DFT results

Task: estimate the WC result for AuCuIn2Te4 in I-42m.
Answer: lowest optical-branch frequency at the BZ center (negative for an imaginary mode) 30.45 cm-1

Q: What does mBEEF give for CaAl2C2 in P-3m1?
A: The hole effective mass mh* harmonically averaged over directions is 0.485 mₑ.